First-principles data

transition-state theory on rev-vdW-DF2//r2SCAN+rVV10 run on dried amorphous SiO2, with strained, exposed Si and 1.4 free OH per nm², reaction BCl3 → BCl2* + Cl*, 1.45 nm² cell, gas at 10 Pa (remark: this method missed its lab check on sticking probabilities; one patch of a glass that a learned potential made; the product can fall back, so it assumes a further step that takes 1 s; the slab has a lower form) finished: log10(r_net / s⁻¹) per site at 150 °C, competing reactions neglected = 1.4, log10(r_net / s⁻¹) per site at 250 °C, competing reactions neglected = 1.2, log10(r_net / s⁻¹) per site at 350 °C, competing reactions neglected = 0.1, log10(r_net / s⁻¹) per site at 450 °C, competing reactions neglected = -1.6